DFT results

With r2SCAN-D4/SMD//B3LYP-D4, we obtain for the aqueous cleavage of the Y-O bond of Y(OH)2(H2O)-OSi(OH)3 (a cluster model of a silicate of Y) by HF2⁻ (3 further explicit waters, etchant at 1 mol/L, a path on which the metal first binds the new group) (remark: this method missed its lab check; includes the metal's uptake of water; the metal may hold too few waters; forms with a further bridge, which can be much lower, were left out) a ΔG(separated reactants → Int3, 25 °C) with the bond unbroken and a new metal-bound group other than H₂O of -99.4 kJ/mol, a TS4 Gibbs energy ΔG referenced to the separate reactants at 25 °C (Y–O bond rupture) of -75.3 kJ/mol and a relative Gibbs energy of the post-reaction complex (25 °C, separated reactants as zero) of -81.9 kJ/mol.